First-principles data

BaCdCl₄ (space group No. 88) / r²SCAN+U, at the ground state's structure / estimated depth of the Ce³⁺ 5d level below the conduction band edge: 0.99 eV
Na₃GdI₃Br₃ (space group No. 8) / r²SCAN+U, at the ground state's structure / estimated depth of the Ce³⁺ 5d level below the conduction band edge: 0.66 eV
X2 phase Y₂SiO₅ / PBEsol, at the ground state's structure / estimated depth of the Ce³⁺ 5d level below the conduction band edge: 0.50 eV
Gd(SeO₃)Cl (space group No. 62) / r²SCAN+U, at the ground state's structure / estimated depth of the Ce³⁺ 5d level below the conduction band edge: 0.41 eV